First-principles data

[r2SCAN+rVV10] amorphous Ta2O5 with 4.7×10¹⁴ OH/cm², reaction O-H* + MoO2Cl2 → O-MoO2Cl* + HCl at a full inhibitor layer of bis(dimethylamino)dimethylsilane (bound by SiMe2(NMe2)2 + H* → SiC4H12N* + C2H7N; 3.1 per nm²), less one molecule per cell,, slab cell with a surface area of 1.27 nm² (remark: not checked against measurements; one patch of a glass that a learned potential made; the slab has a lower form): transition-state energy relative to the separated reactants = -0.14 eV, activation barrier from the adsorbed state = 0.32 eV, E_TS(inhibited) − E_TS(uninhibited), each at its best site = 1.11 eV, energy change of reaction from isolated reactants to adsorbed products = -0.59 eV, ΔE_rxn (separated reactants → separated products) = -0.29 eV
[optB88-vdW//r2SCAN+rVV10] bare W(110), reaction Ru(EtCp)2 → C14H17Ru* + H* (by C-H scission; Ru(EtCp)2 = bis(ethylcyclopentadienyl)ruthenium) at a full inhibitor layer of pyridine (bound by pyridine → C5H4N* + ½ H2; 4.7 per nm²), less one molecule per cell,, 1.48 nm² cell (remark: not checked against measurements; the inhibitors move aside, over an unknown barrier): transition-state energy relative to the separated reactants = 0.29 eV, activation barrier from the adsorbed state = 1.46 eV, E_TS(inhibited) − E_TS(uninhibited), each at its best site = 3.41 eV, energy change of reaction from isolated reactants to adsorbed products = -0.45 eV
[r2SCAN+rVV10] clean Ru(0001) surface, reaction Ru(tmm)(CO)3 → Ru(tmm)(CO)3* (between the inhibitors; Ru(tmm)(CO)3 = tricarbonyl(trimethylenemethane)ruthenium) at a full inhibitor layer of (dimethylamino)trimethylsilane (bound by SiMe3(NMe2) → SiC5H14N* + ½ H2; 1.9 per nm²), slab cell with a surface area of 1.57 nm² (remark: not checked against measurements; the inhibitors move aside, over an unknown barrier; the top may be a constrained point on the way into the layer): transition-state energy relative to the separated reactants = 0.78 eV, activation barrier from the adsorbed state = 0.91 eV
[HSE06-D3(BJ)//r2SCAN+rVV10] amorphous Si3N4 with 4.3 NH2 and 4.3 NH per nm², reaction N-H* + MoCp2H2 → N-MoH2(C5H5)* + CpH (MoCp2H2 = bis(cyclopentadienyl)dihydridomolybdenum) at a full inhibitor layer of acetylacetone (enol) (bound by Hacac + NH2* → C5H7O2* + NH3; 3.4 per nm²), 1.16 nm² cell (remark: not checked against measurements; a structure isn't fully relaxed; from a constrained structure, not a true saddle; its edge-sharing tetrahedra may be unusually reactive; one patch of a glass that a learned potential made; the slab has a lower form): transition-state energy relative to the separated reactants = 7.37 eV, activation barrier from the adsorbed state = 8.07 eV, E_TS(inhibited) − E_TS(uninhibited), each at its best site = 5.95 eV
[optB88-vdW//r2SCAN+rVV10] clean Mo(110) surface, reaction [C5H7O2]* + Mo(MeCp)(CO)2(NO) → [C5H7O2]Mo(MeCp)(CO)(NO)* + CO (Mo(MeCp)(CO)2(NO) = dicarbonyl(methylcyclopentadienyl)(nitrosyl)molybdenum) at a full inhibitor layer of acetylacetone (enol) (bound by Hacac → C5H7O2* + ½ H2; 3.3 per nm²), slab cell with a surface area of 1.54 nm² (remark: not checked against measurements; an unconfirmed saddle): transition-state energy relative to the separated reactants = 1.85 eV, activation barrier from the adsorbed state = 2.63 eV
[rev-vdW-DF2//r2SCAN+rVV10] amorphous SiO2 with 4.1×10¹⁴ OH/cm², reaction WF6 → WF5* + F* at a full inhibitor layer of acetic acid (bound by AcOH + OH* → C2H3O2* + H2O; 3.4 per nm²), less one molecule per cell,, slab cell with a surface area of 1.45 nm² (remark: not checked against measurements; one patch of a glass that a learned potential made; the slab has a lower form): transition-state energy relative to the separated reactants = 1.03 eV, activation barrier from the adsorbed state = 1.28 eV, E_TS(inhibited) − E_TS(uninhibited), each at its best site = 0.49 eV, energy change of reaction from isolated reactants to adsorbed products = 0.02 eV
[rev-vdW-DF2//r2SCAN+rVV10] TiN(111) capped with a complete NH layer in place of the next N layer, reaction N-H* + RuO4 → N* and (RuO4·H)*, slab cell with a surface area of 0.93 nm² (remark: r2SCAN+rVV10 missed its lab check on barriers): transition-state energy relative to the separated reactants = -1.57 eV
[rev-vdW-DF2//r2SCAN+rVV10] amorphous HfO2 with 6.7×10¹⁴ OH/cm², reaction HfCl4 → HfCl3* + Cl* at a full inhibitor layer of 2,2,6,6-tetramethyl-3,5-heptanedione (enol) (bound by Hthd + OH* → C11H19O2* + H2O; 1.7 per nm²), slab cell with a surface area of 1.19 nm² (remark: not checked against measurements; from a constrained structure, not a true saddle; one patch of a glass that a learned potential made; the top may be a constrained point on the way into the layer): transition-state energy relative to the separated reactants = 1.13 eV, E_TS(inhibited) − E_TS(uninhibited), each at its best site = 2.89 eV
[r2SCAN+rVV10] bare Cu(111), reaction RuO4 → RuO3* + O* at a full inhibitor layer of 2,2,6,6-tetramethyl-3,5-heptanedione (enol) (bound by Hthd → C11H19O2* + ½ H2; 1.3 per nm²), 1.48 nm² cell (remark: not checked against measurements; from a constrained structure, not a true saddle; the inhibitors move aside, over an unknown barrier): transition-state energy relative to the separated reactants = -3.48 eV, activation barrier from the adsorbed state = 0.61 eV, E_TS(inhibited) − E_TS(uninhibited), each at its best site = -0.67 eV
[rev-vdW-DF2//r2SCAN+rVV10] hydroxylated m-ZrO2(-111) with 4.5 bridging OH/nm², reaction O-H* + HfCl4 → O-HfCl3* + HCl at a full inhibitor layer of butylphosphonic acid (bound by BuPO3H2 + OH* → PC4H10O3* + H2O; 4.5 per nm²), less one molecule per cell,, slab cell with a surface area of 1.33 nm² (remark: not checked against measurements; from a constrained structure, not a true saddle; the reference layer relaxed to a lower form; the true top may be higher): transition-state energy relative to the separated reactants = 0.50 eV, activation barrier from the adsorbed state = 0.92 eV, E_TS(inhibited) − E_TS(uninhibited), each at its best site = 2.46 eV
[ωB97M-V//r2SCAN+rVV10 with a CCSD(T) cluster correction] Cl/Si(100)-(2×1) at one Cl per dimer atom, reaction Cl* + AsH3 → AsH2* + HCl, slab cell with a surface area of 1.18 nm² (remark: r2SCAN+rVV10 missed its lab check on barriers): transition-state energy relative to the separated reactants = 1.06 eV